Crystal & Space group & Method & Remark & Energy of formation [eV per atom] & lab value \\
\hline
B₂CsNbO₆ & R3̄m, No. 166 & MACE-MPA-0 (machine-learned potential) & - & -2.6 & - \\
Br₂CdCl₂Cs₂ & I4/mmm, No. 139 & r2SCAN+D3(BJ) & - & -1.9 & - \\
Fe₆Ge₂Ni₃Si & Imm2, No. 44 & r²SCAN & - & -0.2 & - \\
GaNScY₂ & P4/mmm, No. 123 & OFR2 & - & -1.2 & - \\
Sc4GeSe2P & P2/m & r²SCAN & - & -1.7 & - \\
BaCa₃SrTe₅ & Cm, No. 8 & MACE-MPA-0 (machine-learned potential) & - & -1.7 & - \\
Hf₂N₂TaTi & Amm2, No. 38 & PET-MAD-S 1.6 (machine-learned potential) & - & -1.3 & - \\
BiBr₂I₄Na₂Tl & P1, No. 1 & r2SCAN+SOC & - & -1.1 & - \\
AlBrI₂ & Cm, No. 8 & LDA & - & -1.1 & - \\
H₂SSc₂Se & P3̄m1, No. 164 & PBEsol & - & -1.4 & - \\
CdSeTeZn & I2₁2₁2₁, No. 24 & r²SCAN & - & -0.7 & - \\
Ge₂W & I4/mmm, No. 139 & rSCAN & doubtful: it includes the strain energy of another functional's geometry & 0.1 & - \\
Cu₂GeS₃TeZn & Cm, No. 8 & PET-MAD-S 1.6 (machine-learned potential) & - & -0.5 & - \\
Cs2HgFBr3 & Immm & PET-MAD-S 1.6 (machine-learned potential) & - & -1.7 & - \\
As₅B₂GaIn₂ & Cm, No. 8 & r²SCAN & - & -0.1 & - \\
Al₂GaLa₃Y₃Zn₃ & Imm2, No. 44 & r²SCAN & - & -0.4 & - \\
Br₄FrK₃ & Cmmm, No. 65 & r²SCAN & - & -2.0 & - \\
Cl₆CsHfRb & F4̄3m, No. 216 & PBEsol & - & -2.1 & - \\
B₄Mo₂Sc & Immm, No. 71 & r2SCAN+rVV10+SOC & - & -0.7 & - \\
SrAgZnGa & R3m & r2SCAN+rVV10 & doubtful: it includes the strain energy of another functional's geometry & -0.3 & - \\
BiOsSb & Pmn2₁, No. 31 & r²SCAN & - & 0.1 & - \\
MoNbV₂ & P4/mmm, No. 123 & MACE-MPA-0 (machine-learned potential) & - & 0.0 & - \\
Al₂LaNi₅ & I4/mmm, No. 139 & PET-OMat-S (machine-learned potential) & - & -0.4 & - \\
CdMgS₃Zn & P3m1, No. 156 & rVV10 & doubtful: it includes the strain energy of another functional's geometry & -1.0 & - \\
AuCuSe₄SnZn & I4̄, No. 82 & r²SCAN & - & -0.4 & - \\
MgZn2Te3 & P3m1 & PBEsol & - & -0.5 & - \\
Br₂HfSe₂ & C2/m, No. 12 & rVV10 & - & -1.2 & - \\
Se₄SnZr & C2/m, No. 12 & r²SCAN & doubtful: it includes the strain energy of another functional's geometry & -0.9 & - \\
Be₃Se₂Te₃Zn₂ & R3m, No. 160 & TM & doubtful: it includes the strain energy of another functional's geometry & -0.4 & - \\
ε-InSe & P6̄m2, No. 187 & HSE06+D3(BJ) & doubtful: it includes the strain energy of another functional's geometry & -0.6 & InSe (phase not stated): formation enthalpy -118 kJ/mol (298.15 K) \\
BiCsSTe & R3m, No. 160 & PBEsol & - & -0.7 & - \\
BiIn₄Pd₄Sb₃ & P4̄3m, No. 215 & PBEsol & - & -0.4 & - \\